Calculated properties

crystal	case	functional	remark	initial-state Zn 1s binding-energy shift (relative to its element's mean in the defect-free film) [eV]	initial-state Zn 1s binding-energy shift (relative to the same atom without the defect) [eV]
a-InGaZnO₄ (cooling rate 3 K/ps)	Zn atom (bonded to 4 O; 3.09 Å from the defect) at an O vacancy (charge +2; the missing O was bonded to 1 In and 2 Ga; nearest metals Ga at 2.4 Å, Zn at 2.7 Å, Ga at 2.7 Å, In at 2.8 Å and Zn at 2.8 Å)	r²SCAN	not checked against measurements; a learned potential made the glass; without the cell's charged background, about 0.2 eV higher per unit of positive charge; with the core hole its sign may differ	0.27	0.04